Simulation summary

We ran r2SCAN meta-GGA on Co1 Ga5 Hf1 (P4/mmm) and found that its shear modulus is 60 GPa and its Young's modulus is 155 GPa.

We ran r2SCAN meta-GGA on cadmium orthoborate (Pnnm) and found that its shear modulus is 42 GPa and its Young's modulus is 113 GPa.